Calculated properties

Crystal	Case	Functional	Remark	Result
SiCl2I(a) → SiClI(a) + Cl(a) on the Si-terminated (110) face of Mo3Si	-	harmonic transition-state theory on optB88-vdW//rev-vdW-DF2	the same calculation in rev-vdW-DF2 missed its lab check on barriers	log10 of the forward rate coefficient in s⁻¹ at 200 °C 9.3; log10 of the forward rate coefficient in s⁻¹ at 300 °C 10.0; log10 of the forward rate coefficient in s⁻¹ at 400 °C 10.4; log10 of the reverse rate constant in s⁻¹ at 300 °C, per site at unit coverages 11.1
non-crystalline SiO2 with 4.1 surface OH groups per square nanometer	reaction O-H* + Hf(NMe2)4 → O-Hf(NMe2)3* + HNMe2 (Hf(NMe2)4 = tetrakis(dimethylamido)hafnium) at a full inhibitor layer of trimethoxy(propyl)silane (bound by Si(nPr)(OMe)3 + H* → SiC5H13O2* + CH4O; 2.8 per nm²), less one molecule per cell,, 1.45 nm² supercell, gas pressure 10 Pa	transition-state theory on optB88-vdW//r2SCAN+rVV10	not checked against measurements; one patch of a glass that a learned potential made; the slab has a lower form; with estimated vibrations	Arrhenius activation energy for reaction from the adsorbed state (250 °C) 0.02 eV; base-10 logarithm of the unimolecular rate constant from the adsorbed state in s⁻¹ at 250 °C 10.8; common logarithm of the rate coefficient for the reverse process (per second) at 250 °C 4.2; Arrhenius activation energy for desorption of the gaseous product at 250 °C 0.72 eV; log10 of the first-order rate constant for desorption of the gaseous product in s⁻¹ at 250 °C 8.9; log10 of the reaction probability at 250 °C 0.0